DFT results

At the DFT-PBEsol level, the hexagonal IrLaGe (11-20) surface (P63/mmc, #194) (d_slab = 8.5 Å) shows a surface energy of 1.32 J/m2.
According to DFT-r2SCAN, calcium replacing sodium in rhombohedral CoNaCs2F6 (R-3m, #166) (1 in every 4 substituted) (remark: doubtful: the run may have ended in a false, metastable or unconverged electronic or spin state) has a largest spin moment on one atom of 3.185 μB.
According to DFT-r2SCAN, the orthorhombic CuGe2P3 (010) surface (Imm2, #44) (d_slab = 11.3 Å) has a mean distance to the nearest neighbour of 2.303 Å, a distance between the film's outermost nuclei of 10.03 Å and a shortest distance between two atoms of 2.295 Å.
Measurements on undoped SrGa2O4 (phase not stated) find an optical gap of 4.7 eV (optical absorption). According to TASK, a neutral oxygen self-interstitial in orthorhombic strontium gallate (Ama2, #40) (42-atom supercell) (remark: doubtful) has a computed widest gap near the Fermi level of 2.953 eV.